First-principles data

α-Al₂O₃ (R3̄c, No. 167), ion: Cu, by: interstitial, directions: 1 by a search for hops corrected in HSE06 (with a learned potential, which alone relaxed some or all structures) → HSE06 diffusion barrier for interstitial copper along the most favourable path 1.85 eV